First-principles data

When the gas-phase dissociative electron attachment e⁻ + InMe3(OMe2) → InMe2(OMe2) + CH3⁻ is calculated with r2SCAN-D4//ωB97X-D3(BJ) (remark: not checked against measurements), the thermodynamic threshold (T = 0 K) is 2.65 eV.
We ran CCSD(T)//ωB97X-D3(BJ) on the gas-phase ion-pair formation e⁻ + MePO3H2 → CH3P(O)OH⁺ + OH⁻ + e⁻ (parent molecule: methylphosphonic acid) (remark: not checked against measurements) and found that its thermodynamic threshold (T = 0 K) is 10.90 eV.